First-principles data

When hexagonal Sn1 Yb2 (#194) is calculated with r²SCAN, the root-mean-square displacement of ytterbium along the c axis at 298 K is 0.127 angstrom, the r.m.s. amplitude of thermal vibration of Yb transverse to the c-axis at T = 298 K is 0.115 angstrom, the root-mean-square displacement of tin along the c axis at 298 K is 0.109 angstrom and the r.m.s. amplitude of thermal vibration of Sn transverse to the c-axis at T = 298 K is 0.095 angstrom.
We ran r²SCAN on orthorhombic magnesium selenate (#64) and found that its rms displacement u_rms of O along [100] at T = 298 K is 0.118 angstrom, its r.m.s. amplitude of vibration of oxygen parallel to the b axis at 298 K is 0.104 angstrom and its root-mean-square displacement of oxygen along the c axis at 298 K is 0.094 angstrom.
When monoclinic Ba2 Ga1 Li1 S4 (#11) is calculated with r2SCAN+rVV10, the rms displacement u_rms of Li along [100] at T = 298 K is 0.123 angstrom, the r.m.s. amplitude of vibration of lithium parallel to the b axis at 298 K is 0.136 angstrom, the root-mean-square displacement of lithium along the c axis at 298 K is 0.141 angstrom, the rms displacement u_rms of Ba along [100] at T = 298 K is 0.103 angstrom, the r.m.s. amplitude of vibration of barium parallel to the b axis at 298 K is 0.141 angstrom and the root-mean-square displacement of barium along the c axis at 298 K is 0.090 angstrom.
We ran r²SCAN on orthorhombic cesium monofluorophosphate (#62) and found that its rms displacement u_rms of Cs along [100] at T = 298 K is 0.150 angstrom, its r.m.s. amplitude of vibration of cesium parallel to the b axis at 298 K is 0.154 angstrom, its root-mean-square displacement of cesium along the c axis at 298 K is 0.145 angstrom, its rms displacement u_rms of P along [100] at T = 298 K is 0.123 angstrom, its r.m.s. amplitude of vibration of phosphorus parallel to the b axis at 298 K is 0.126 angstrom and its root-mean-square displacement of phosphorus along the c axis at 298 K is 0.121 angstrom.
We ran r²SCAN on monoclinic Al1 B1 Cs1 H1 O9 P2 (#14) and found that its rms displacement u_rms of P along [100] at T = 298 K is 0.063 angstrom, its r.m.s. amplitude of vibration of phosphorus parallel to the b axis at 298 K is 0.069 angstrom, its root-mean-square displacement of phosphorus along the c axis at 298 K is 0.068 angstrom, its rms displacement u_rms of O along [100] at T = 298 K is 0.091 angstrom, its r.m.s. amplitude of vibration of oxygen parallel to the b axis at 298 K is 0.090 angstrom and its root-mean-square displacement of oxygen along the c axis at 298 K is 0.092 angstrom.
We ran r²SCAN on hexagonal Li1 P1 Sr1 (#194) and found that its root-mean-square displacement of lithium along the c axis at 298 K is 0.166 angstrom, its r.m.s. amplitude of thermal vibration of Li transverse to the c-axis at T = 298 K is 0.110 angstrom, its root-mean-square displacement of strontium along the c axis at 298 K is 0.095 angstrom, its r.m.s. amplitude of thermal vibration of Sr transverse to the c-axis at T = 298 K is 0.103 angstrom, its root-mean-square displacement of phosphorus along the c axis at 298 K is 0.108 angstrom and its r.m.s. amplitude of thermal vibration of P transverse to the c-axis at T = 298 K is 0.084 angstrom.
We ran r²SCAN on rhombohedral Al1 Ga1 Se6 Zn3 (#146) and found that its root-mean-square displacement of selenium along the c axis at 298 K is 0.101 angstrom and its r.m.s. amplitude of thermal vibration of Se transverse to the c-axis at T = 298 K is 0.102 angstrom.
When monoclinic C1 N6 Si4 Y2 (#14) is calculated with r²SCAN, the rms displacement u_rms of C along [100] at T = 298 K is 0.058 angstrom, the r.m.s. amplitude of vibration of carbon parallel to the b axis at 298 K is 0.055 angstrom, the root-mean-square displacement of carbon along the c axis at 298 K is 0.058 angstrom, the rms displacement u_rms of N along [100] at T = 298 K is 0.070 angstrom, the r.m.s. amplitude of vibration of nitrogen parallel to the b axis at 298 K is 0.085 angstrom and the root-mean-square displacement of nitrogen along the c axis at 298 K is 0.070 angstrom.